amorphous HfO2 with 6.7 OH per nm², reaction O-[C4H12NSi]* + HfCp(OMe)3 → O-Hf(C5H5)(OMe)2* + [C4H12NSi]OMe (HfCp(OMe)3 = (cyclopentadienyl)trimethoxohafnium) at a full inhibitor layer of bis(dimethylamino)dimethylsilane (bound by SiMe2(NMe2)2 + H* → SiC4H12N* + C2H7N; 1.7 per nm²), less one molecule per cell,, 1.19 nm² cell by optB88-vdW//r2SCAN+rVV10 (remark: not checked against measurements; one patch of a glass that a learned potential made) => TS energy relative to separated reactants -0.17 eV, activation barrier relative to the adsorbed state 1.82 eV, reaction energy to the adsorbed products, relative to the separated reactants -0.51 eV, reaction energy from the separated reactants to the separated products 0.61 eV
dried a-SiO2 with strained, exposed Si sites and 1.4 free OH/nm², reaction [C4H9S]* + MoO2Cl2 → Cl* + [C4H9S]MoO2Cl at a full inhibitor layer of butanethiol (bound by BuSH → C4H9S* + H*; 0.7 per nm²), 1.45 nm² supercell by HSE06-D3(BJ)//r2SCAN+rVV10 (remark: not checked against measurements; one patch of a glass that a learned potential made; the slab has a lower form) => TS energy relative to separated reactants 0.21 eV, activation barrier relative to the adsorbed state 1.01 eV, reaction energy to the adsorbed products, relative to the separated reactants -0.77 eV, reaction energy from the separated reactants to the separated products 0.23 eV
amorphous Al2O3 surface bearing 7.2 OH groups per nm², reaction O-H* + MoCl5 → O-MoCl4* + HCl at a full inhibitor layer of 1-octanethiol (bound by OctSH + OH* → C8H17S* + H2O; 4.5 per nm²), 1.11 nm² supercell by optB88-vdW//r2SCAN+rVV10 (remark: not checked against measurements; a higher saddle may lie on the way; from a constrained structure, not a true saddle; one patch of a glass that a learned potential made; the slab has a lower form) => TS energy relative to separated reactants 1.97 eV, activation barrier relative to the adsorbed state 2.65 eV, shift of the transition-state energy by the inhibitor, inhibited less uninhibited surface, each at its best site 3.20 eV
amorphous Si3N4 with 4.3 NH2 and 4.3 NH per nm², reaction Ta(NtBu)(NMe2)3 → TaC10H27N4* (in which the surface's N-Si bond parts; Ta(NtBu)(NMe2)3 = (tert-butylimido)tris(dimethylamido)tantalum), 1.16 nm² cell by optB88-vdW//r2SCAN+rVV10 (remark: r2SCAN+rVV10 missed its lab check on barriers; its edge-sharing tetrahedra may be unusually reactive; one patch of a glass that a learned potential made; the slab has a lower form) => TS energy relative to separated reactants -0.08 eV
bare Mo(110) slab, reaction [C5H7O2]* + Mo(MeCp)(CO)2(NO) → [C5H7O2]Mo(MeCp)(CO)(NO)* + CO (Mo(MeCp)(CO)2(NO) = dicarbonyl(methylcyclopentadienyl)(nitrosyl)molybdenum) at a full inhibitor layer of acetylacetone (enol) (bound by Hacac → C5H7O2* + ½ H2; 3.3 per nm²), 1.54 nm² supercell by optB88-vdW//r2SCAN+rVV10 (remark: not checked against measurements; an unconfirmed saddle) => TS energy relative to separated reactants 1.85 eV, activation barrier relative to the adsorbed state 2.63 eV
hydroxylated m-ZrO2(-111) with 4.5 bridging OH/nm², reaction O-H* + Hf(OtBu)4 → O-Hf(OtBu)3* + tBuOH (Hf(OtBu)4 = tetrakis(tert-butoxo)hafnium), 1.33 nm² supercell by HSE06-D3(BJ)//r2SCAN+rVV10 (remark: r2SCAN+rVV10 missed its lab check on barriers) => TS energy relative to separated reactants -2.36 eV
Si28B24N54C8H10 model of amorphous SiBCN with 8 at.% hydrogen, reaction B-C + H2O → B-OH + H-C of one molecule with one B-C bond, min. found across such bonds by rev-vdW-DF2 on r2SCAN+rVV10 geometries (remark: barely checked against measurements; the glass is a bond-switching model; this glass's gap and easiest reactions may be those of defects; probably about 0.2 eV too low, to judge by coupled cluster on molecules; the molecule may have easier ways to react) => energy of the transition state with respect to the separated reactants (free molecule and glass) -0.04 eV
bare Ru(0001) slab, reaction Hf(NMe2)4 → C8H23HfN4* + H* (by C-H scission; Hf(NMe2)4 = tetrakis(dimethylamido)hafnium) at a full inhibitor layer of 1-hexyne (bound by BuCCH → C6H9* + ½ H2; 6.3 per nm²), 1.57 nm² supercell by optB88-vdW//r2SCAN+rVV10 (remark: not checked against measurements; a surface atom is drawn up, over an unknown barrier; from a constrained structure, not a true saddle) => TS energy relative to separated reactants 5.53 eV, activation barrier relative to the adsorbed state 6.34 eV, shift of the transition-state energy by the inhibitor, inhibited less uninhibited surface, each at its best site 8.26 eV
bare W(110) slab, reaction Mo(C6H6)2 → C12H11Mo* + H* (by C-H scission) at a full inhibitor layer of (dimethylamino)trimethylsilane (bound by SiMe3(NMe2) → SiC5H14N* + ½ H2; 2.0 per nm²), 1.48 nm² supercell by rev-vdW-DF2//r2SCAN+rVV10 (remark: not checked against measurements; a structure isn't fully relaxed; the inhibitors move aside, over an unknown barrier) => TS energy relative to separated reactants 1.33 eV, shift of the transition-state energy by the inhibitor, inhibited less uninhibited surface, each at its best site 4.52 eV
bare Cu(111) slab, reaction Hf(NMe2)4 → C8H23HfN4* + H* (by C-H scission; Hf(NMe2)4 = tetrakis(dimethylamido)hafnium) at a full inhibitor layer of methanesulfonic acid (bound by MeSO3H → CH3SO3* + ½ H2; 5.4 per nm²), 1.48 nm² supercell by optB88-vdW//r2SCAN+rVV10 (remark: not checked against measurements; an inhibitor lifts off the surface, over an unknown barrier; an unconfirmed saddle; includes a rearrangement of the surface; the inhibitors move aside, over an unknown barrier; the reference layer relaxed to a lower form) => TS energy relative to separated reactants 0.06 eV, activation barrier relative to the adsorbed state 0.88 eV
amorphous CaMgSi2O6, reaction Ca-O + H2O → Ca-OH + H-O of one molecule with one Ca-O bond, mean over 2 typical bonds by PBE0-D3(BJ) on r2SCAN+rVV10 geometries (remark: barely checked against measurements; a learned potential made the glass; probably about 0.2 eV too low, to judge by coupled cluster on molecules; the search is unsure in glasses with a metal; many such bonds gave no path; the molecule may have easier ways to react; at some sites the attacked bond doesn't fully break) => energy of the transition state with respect to the separated reactants (free molecule and glass) 1.16 eV
amorphous TiO2 surface bearing 4.1 OH groups per nm², reaction O-H* + MoCl5 → O-MoCl4* + HCl at a full inhibitor layer of butanethiol (bound by BuSH + OH* → C4H9S* + H2O; 2.7 per nm²), less one molecule per cell,, 1.46 nm² supercell by rev-vdW-DF2//r2SCAN+rVV10 (remark: not checked against measurements; from a constrained structure, not a true saddle; one patch of a glass that a learned potential made; the true top may be higher) => TS energy relative to separated reactants -0.26 eV, activation barrier relative to the adsorbed state 1.38 eV, shift of the transition-state energy by the inhibitor, inhibited less uninhibited surface, each at its best site 0.45 eV
clean C54-TiSi2(001) surface, reaction MoO2Cl2 → MoO2Cl* + Cl* at a full inhibitor layer of aniline (bound by aniline → C6H6N* + H*; 4.5 per nm²), 1.57 nm² supercell by optB88-vdW//r2SCAN+rVV10 (remark: not checked against measurements; from a constrained structure, not a true saddle; the slab has a lower form; the top may be a constrained point on the way into the layer) => TS energy relative to separated reactants 0.33 eV
amorphous Ta2O5 with 4.7 OH per nm², reaction MoCl5 → MoCl4* + Cl* at a full inhibitor layer of acetic acid (bound by AcOH + OH* → C2H3O2* + H2O; 3.9 per nm²), less one molecule per cell,, 1.27 nm² cell by r2SCAN+rVV10 (remark: not checked against measurements; one patch of a glass that a learned potential made; the slab has a lower form) => TS energy relative to separated reactants -0.77 eV, activation barrier relative to the adsorbed state 0.95 eV
bare (100) face of TiN, reaction [C3H7O]* + Ru(EtCp)2 → EtCp* + [C3H7O]Ru(EtCp) (Ru(EtCp)2 = bis(ethylcyclopentadienyl)ruthenium) at a full inhibitor layer of isopropanol (bound by iPrOH → C3H7O* + ½ H2; 5.0 per nm²), 1.78 nm² supercell by rev-vdW-DF2//r2SCAN+rVV10 (remark: not checked against measurements; from a constrained structure, not a true saddle) => TS energy relative to separated reactants 8.54 eV